Calculated properties

We ran r2SCAN+rVV10 on BaYSe2 (R3m) and found that its distance between the nearest yttrium and selenium atoms is 2.88 angstrom and its distance between the nearest barium and selenium atoms is 3.21 angstrom. When Mg5Pd2 (P63/mmc) is calculated with DFT-r2SCAN, the distance between the nearest magnesium and palladium atoms is 2.60 angstrom. When Cs5Re3S7 (Cm) is calculated with r2SCAN+rVV10, the distance between the nearest rhenium and sulfur atoms is 2.39 angstrom and the distance between the nearest cesium and sulfur atoms is 3.29 angstrom. When MgAu8 (I4/mmm) is calculated with DFT-r2SCAN, the minimum Au–Au interatomic distance is 2.85 angstrom and the distance between the nearest magnesium and gold atoms is 2.88 angstrom. We ran DFT-r2SCAN on Zr4CoAl (P4/mcc) and found that its distance between the nearest zirconium and cobalt atoms is 2.71 angstrom and its minimum Al–Al interatomic distance is 2.72 angstrom. When KPbInCl6 (P-31c) is calculated with r2SCAN+rVV10, the distance between the nearest indium and chlorine atoms is 2.53 angstrom, the distance between the nearest lead and chlorine atoms is 2.89 angstrom and the distance between the nearest potassium and chlorine atoms is 3.09 angstrom. When Ba5RhI5 (C2/m) is calculated with r2SCAN+rVV10, the distance between the nearest barium and rhodium atoms is 2.90 angstrom and the distance between the nearest barium and iodine atoms is 3.43 angstrom. When Sc5Ti (Cmmm) is calculated with DFT-r2SCAN, the minimum Sc–Sc interatomic distance is 3.15 angstrom and the distance between the nearest scandium and titanium atoms is 3.15 angstrom. When Na9O2Br3 (P-3m1) is calculated with DFT-r2SCAN, the distance between the nearest sodium and oxygen atoms is 2.25 angstrom and the distance between the nearest sodium and bromine atoms is 3.20 angstrom. When CH6N2OS (P2_1/c) is calculated with r2SCAN+rVV10, the distance between the nearest hydrogen and oxygen atoms is 0.98 angstrom, the distance between the nearest hydrogen and nitrogen atoms is 1.01 angstrom, the distance between the nearest carbon and nitrogen atoms is 1.33 angstrom and the distance between the nearest carbon and sulfur atoms is 1.72 angstrom. We ran DFT-r2SCAN on Sr3LaMg4 (P4/mmm) and found that its distance between the nearest lanthanum and magnesium atoms is 3.47 angstrom and its distance between the nearest strontium and magnesium atoms is 3.60 angstrom. We ran r2SCAN+U on CsSrCrF6 (Imma) and found that its distance between the nearest chromium and fluorine atoms is 1.90 angstrom, its distance between the nearest strontium and fluorine atoms is 2.35 angstrom and its distance between the nearest cesium and fluorine atoms is 2.96 angstrom. When V2CrRu3 (Cmmm) is calculated with DFT-r2SCAN, the distance between the nearest vanadium and ruthenium atoms is 2.54 angstrom and the distance between the nearest chromium and ruthenium atoms is 2.60 angstrom. When La2FePtSi4 (Amm2) is calculated with DFT-r2SCAN, the distance between the nearest iron and silicon atoms is 2.39 angstrom, the distance between the nearest platinum and silicon atoms is 2.40 angstrom, the minimum Si–Si interatomic distance is 2.42 angstrom and the distance between the nearest lanthanum and silicon atoms is 3.19 angstrom. We ran DFT-r2SCAN on CePu2N4 (Fd-3m) and found that its distance between the nearest cerium and nitrogen atoms is 2.30 angstrom and its distance between the nearest plutonium and nitrogen atoms is 2.33 angstrom. When Pt8In2P (P4/mmm) is calculated with DFT-r2SCAN, the distance between the nearest platinum and phosphorus atoms is 2.44 angstrom, the distance between the nearest platinum and indium atoms is 2.81 angstrom and the minimum Pt–Pt interatomic distance is 2.81 angstrom. We ran r2SCAN+rVV10 on C13H8Cu2N2O5 (C2/c) and found that its distance between the nearest hydrogen and carbon atoms is 1.08 angstrom, its distance between the nearest carbon and oxygen atoms is 1.17 angstrom, its distance between the nearest nitrogen and carbon atoms is 1.34 angstrom, its minimum C–C interatomic distance is 1.39 angstrom and its distance between the nearest copper and carbon atoms is 1.87 angstrom. When Ba2AuAs3 (Fmmm) is calculated with r2SCAN+rVV10, the distance between the nearest gold and arsenic atoms is 2.49 angstrom, the minimum As–As interatomic distance is 2.50 angstrom and the distance between the nearest barium and arsenic atoms is 3.29 angstrom. We ran DFT-r2SCAN on Co3Rh2 (I4/mmm) and found that its minimum Co–Co interatomic distance is 2.41 angstrom and its distance between the nearest cobalt and rhodium atoms is 2.55 angstrom. We ran r2SCAN+rVV10 on C15H18N2O4S (P-1) and found that its distance between the nearest hydrogen and nitrogen atoms is 1.03 angstrom, its distance between the nearest carbon and hydrogen atoms is 1.08 angstrom, its distance between the nearest carbon and oxygen atoms is 1.22 angstrom, its distance between the nearest carbon and nitrogen atoms is 1.31 angstrom, its minimum C–C interatomic distance is 1.38 angstrom and its distance between the nearest carbon and sulfur atoms is 1.74 angstrom. We ran r2SCAN+rVV10 on C12H8I4N2O2Ru (P-1) and found that its distance between the nearest hydrogen and carbon atoms is 1.08 angstrom, its distance between the nearest carbon and oxygen atoms is 1.14 angstrom, its distance between the nearest nitrogen and carbon atoms is 1.34 angstrom, its distance between the nearest ruthenium and carbon atoms is 1.87 angstrom, its distance between the nearest ruthenium and iodine atoms is 2.71 angstrom and its minimum I–I interatomic distance is 2.82 angstrom. We ran DFT-r2SCAN on MgHfBi (P4/nmm) and found that its distance between the nearest magnesium and bismuth atoms is 3.00 angstrom and its minimum Hf–Hf interatomic distance is 3.08 angstrom. We ran DFT-r2SCAN on Ba(O2)F (Cm) and found that its minimum O–O interatomic distance is 1.33 angstrom and its distance between the nearest barium and fluorine atoms is 2.57 angstrom. When Au6Sn2Bi (C2/c) is calculated with DFT-r2SCAN, the distance between the nearest gold and tin atoms is 2.73 angstrom and the distance between the nearest gold and bismuth atoms is 3.04 angstrom. We ran r2SCAN+U+rVV10 on MnSbF2 (R-3m) and found that its distance between the nearest manganese and fluorine atoms is 2.11 angstrom and its minimum Sb–Sb interatomic distance is 3.22 angstrom. We ran DFT-r2SCAN on Ca4Pd7Au6 (Im-3m) and found that its distance between the nearest palladium and gold atoms is 2.63 angstrom and its distance between the nearest calcium and palladium atoms is 3.06 angstrom. We ran r2SCAN+rVV10 on Eu2TeI2 (R-3m) and found that its distance between the nearest europium and iodine atoms is 3.23 angstrom and its distance between the nearest europium and tellurium atoms is 3.27 angstrom. When Rb2Nd2PaS6 (C2/m) is calculated with r2SCAN+rVV10, the distance between the nearest protactinium and sulfur atoms is 2.74 angstrom, the distance between the nearest neodymium and sulfur atoms is 2.84 angstrom and the distance between the nearest rubidium and sulfur atoms is 3.35 angstrom. When ordered SrGa0.25Al0.75 (Pmm2) is calculated with DFT-r2SCAN, the distance between the nearest gallium and aluminum atoms is 2.61 angstrom, the minimum Al–Al interatomic distance is 2.65 angstrom, the distance between the nearest strontium and aluminum atoms is 3.37 angstrom and the distance between the nearest strontium and gallium atoms is 3.40 angstrom. When MgAu2Al2 (Pmmn) is calculated with DFT-r2SCAN, the distance between the nearest gold and aluminum atoms is 2.57 angstrom and the distance between the nearest magnesium and gold atoms is 2.69 angstrom. When Pd4Au4Sn (I4/mmm) is calculated with DFT-r2SCAN, the distance between the nearest palladium and gold atoms is 2.78 angstrom and the distance between the nearest palladium and tin atoms is 2.78 angstrom. When Rb4AuHCl2 (P2/m) is calculated with r2SCAN+rVV10, the distance between the nearest rubidium and hydrogen atoms is 3.20 angstrom, the distance between the nearest rubidium and chlorine atoms is 3.21 angstrom and the distance between the nearest rubidium and gold atoms is 3.33 angstrom.